Simulation summary

At the RPBE level, a neutral Si vacancy in FeB-type HfSi (space group Pnma) (32-atom cell) shows an electronic density of states near the Fermi level (within about 0.4 eV) of 0.412 states/eV per atom.

At the DFT-LDA level, orthorhombic Cu4In3Sn (space group No. 25) shows an electronic density of states near the Fermi level (within about 0.4 eV) of 0.335 states/eV per atom.

According to DFT (PBE), monoclinic Pt3CoGe2Si2 (space group No. 6) has an electronic density of states near the Fermi level (within about 0.4 eV) of 0.298 states/eV per atom.

According to DFT (PBEsol), neutral V_Hf in rhombohedral Ti3HfCN3 (space group No. 160) (biaxial ε∥ = +4.5% on (0001), 32 atoms/cell) has an electronic density of states near the Fermi level (within about 0.4 eV) of 0.319 states/eV per atom.

At the RPBE level, rhombohedral Rh5PtB6 (space group No. 155) shows an electronic density of states near the Fermi level (within about 0.4 eV) of 0.233 states/eV per atom.

At the DFT (r2SCAN) level, Pb substituting for In (next to 6 Te) in In4Te3 (space group R-3m) (1 in 16) shows an electronic density of states near the Fermi level (within about 0.4 eV) of 0.389 states/eV per atom.

At the RPBE level, neutral V_N (next to 2 Ti and 4 Zr) in orthorhombic ordered Zr1.5Ti0.5N (space group No. 38) (24-atom host supercell) shows an electronic density of states near the Fermi level (within about 0.4 eV) of 0.652 states/eV per atom.

At the DFT (PBE) level, Hg_Ga in orthorhombic CoCuGaAs (space group No. 31) (sublattice concentration 1/8) shows an electronic density of states near the Fermi level (within about 0.4 eV) of 0.450 states/eV per atom.

At the DFT (r2SCAN) level, neutral V_Sn (site 3 of 3) in trigonal Au5CuSn6 (space group No. 164) (36-atom host supercell) shows an electronic density of states near the Fermi level (within about 0.4 eV) of 0.342 states/eV per atom.

At the r2SCAN+D3(BJ) level, Cl_Se (site 4 of 5) in trigonal Pt3TeSe5 (space group No. 156) (x_Cl = 5%) shows an electronic density of states near the Fermi level (within about 0.4 eV) of 0.289 states/eV per atom.

At the DFT (r2SCAN) level, SrSbP (space group P4/nmm) (remark: doubtful) shows an electronic density of states near the Fermi level (within about 0.4 eV) of 0.195 states/eV per atom.

According to optB88-vdW, P substituting for Se (next to 3 Nb) in WNbS2Se2 (space group P3m1) (1 in 8) has an electronic density of states near the Fermi level (within about 0.4 eV) of 0.410 states/eV per atom.